DFT results

| Formula | System | Theory | Remark | Activation barrier relative to the adsorbed reactants [eV] | ΔETS vs. isolated reactants [eV] | Ea,rev (from adsorbed products) [eV] | Overall activation barrier including desorption (largest uphill energy difference from any state to a later one) [eV] |
|---|---|---|---|---|---|---|---|
| amorphous SiO2 with 4.1 × 10¹⁴ F atoms/cm² | etch step (*O)2SiF2 + HF(g) + NH3(g) → (*O)SiF3 + *OH + NH3(g) (HF breaking the Si-O back bond, with NH3 as the proton's relay; once the site has reacted with 1 HF), Si site, starting coordination 2 F (1.56, 1.57 Å) + 2 O (1.60, 1.60 Å), rupture of the 1.60 Å bond, lateral cell area 1.45 nm² | RPBE//r²SCAN+rVV10 | r2SCAN+rVV10 missed its lab check on barriers; one patch of a glass that a learned potential made; one site of one small amorphous model; the surface is metastable, as it has a lower form | 0.30 | -0.10 | 0.30 | 0.30 |